Crystal, Space group, Case, Functional, Remark, Result
Ga5AlN5P, P3m1, +4.5% biaxial strain in the (0001) plane, PBE, -, V/N 13.8 Å^3/atom
Cd3ZnSe3Te, P3m1, -, PBEsol, -, second-order elastic constant C13 35.41 GPa; second-order elastic constant C33 88.53 GPa; second-order elastic constant C44 13.56 GPa; isotropic Poisson ratio (VRH) 0.355; polycrystalline longitudinal sound velocity 3.612 km s⁻¹; polycrystalline transverse sound velocity 1.714 km s⁻¹
CdZnO2, P3m1, -, PBEsol, without LO-TO splitting, top zone-centre optical mode 533 cm-1
SnC2O6, C2, +2.25% shear strain between [001] and [010], PBEsol, -, electron band mass 0.66 m_e